Ti3Al2O2N4 (R-3m, no. 166); DFT (r2SCAN); volumetric mass density 4.23 g cm⁻³; energy above the convex hull of competing phases 129 meV/atom; cohesion energy 6.34 eV/atom; DOS(EF) 0.25 per eV per atom
PbTa2O7 (C2/c); DFT (r2SCAN); volumetric mass density 8.93 g cm⁻³; energy above the convex hull of competing phases 42 meV/atom; cohesion energy 6.31 eV/atom